Formula & Symmetry & System & Method & Density of states within about 0.2 eV of the Fermi level [states/eV per atom] \\
\hline
Ag$_{5}$HfMg$_{4}$ & P4/mmm & (101) slab, t$_{film}$ = 9.4 Å & r2SCAN meta-GGA & 0.459 \\